First-principles data

We ran DFT-r2SCAN on LaCu2Ga3 [No. 191] and found that its ρ0λ along c is 16.26 10⁻¹⁶ Ω m².